First-principles data

At the PBEsol level, a neutral Ga interstitial in chalcopyrite CuGaSe2 (I-42d) (32-atom cell, from the pure elements) shows a formation energy of 2.33 eV.

At the PET-OMat-S+D3(BJ) (machine-learned potential) level, neutral Al on the As site in Al4 As1 P2 Sb1 (I4̄, No. 82) (40-atom supercell, referenced to the pure elements) shows a formation energy of 3.37 eV.